Simulation summary

cubic AuFe$_4$Zr [F$\bar{4}$3m], -0.5% biaxial strain in the (001) plane
functional: r²SCAN+rVV10
density of states within about 0.2 eV of the Fermi level: 0.441 states/eV per atom
spin polarisation near the Fermi level: -19.81 %
largest spin moment on one atom: 2.644 μB